Computed values

At the hybrid DFT (HSE06) level, ZnMo2C in P-6m2 shows a lowest zone-center optical phonon frequency (negative if imaginary) of 108.2 cm⁻¹.

At the hybrid DFT (HSE06) level, NbTa5 in P4/mmm shows a lowest zone-center optical phonon frequency (negative if imaginary) of 57.65 cm⁻¹.

According to DFT (r2SCAN), Cs2La2ZnCdSe6 in Amm2 has a lowest zone-center optical phonon frequency (negative if imaginary) of 29.50 cm⁻¹, a relative permittivity ε_r (electronic contribution, averaged over directions) of 4.797 and a n_avg (long-wavelength limit, mean over directions) of 2.190.

According to PET-OMat-S (machine-learned potential), NbCdGa2 in P4/mmm (on the lattice of HfCdGa2) has a lowest zone-center optical phonon frequency (negative if imaginary) of 79.03 cm⁻¹.

At the hybrid DFT (HSE06) level, AlCdSiN3 in P2_1 (under biaxial strain of +3% in the (100) plane, other dimensions fixed) shows a lowest zone-center optical phonon frequency (negative if imaginary) of 106.8 cm⁻¹.

At the DFT (r2SCAN) level, AgLiPd2Nb2 in Amm2 shows a lowest zone-center optical phonon frequency (negative if imaginary) of -100.8 cm⁻¹.

According to DFT-PBEsol, MgTe in R3m (at 1 GPa) has a lowest zone-center optical phonon frequency (negative if imaginary) of 30.92 cm⁻¹, a κ_l,avg (300 K) of 5.904 W/m·K, a lattice thermal conductivity perpendicular to the c axis at 300 K of 5.941 W/m·K, a lattice thermal conductivity κ_L along c at 300 K of 5.830 W/m·K and an isotropic average of the lattice thermal conductivity tensor at 300 K in the absence of isotopic disorder of 6.054 W/m·K.

According to DFT-PBEsol, BaMgOS in P63mc has a lowest zone-center optical phonon frequency (negative if imaginary) of 52.12 cm⁻¹, a relative permittivity ε_r (electronic contribution, averaged over directions) of 4.173, a n_avg (long-wavelength limit, mean over directions) of 2.043 and a signed birefringence (n_ε − n_ω) of -0.097.

At the MACE-MPA-0+D3(BJ) (machine-learned potential) level, GaYSe3 in R3m shows a lowest zone-center optical phonon frequency (negative if imaginary) of 45.08 cm⁻¹.

At the DFT-PBEsol level, NiPtPd8Bi2 in C2/m (at 6 GPa) shows a lowest zone-center optical phonon frequency (negative if imaginary) of 77.25 cm⁻¹.

At the DFT (r2SCAN) level, Ga3B2As4Sb in R3m shows a lowest zone-center optical phonon frequency (negative if imaginary) of 49.55 cm⁻¹, a κ_l,avg (300 K) of 27.20 W/m·K, a lattice thermal conductivity perpendicular to the c axis at 300 K of 31.05 W/m·K and an isotropic average of the lattice thermal conductivity tensor at 300 K in the absence of isotopic disorder of 28.11 W/m·K.

At the DFT (r2SCAN) level, HfCuSn in P63mc shows a lowest zone-center optical phonon frequency (negative if imaginary) of 93.36 cm⁻¹.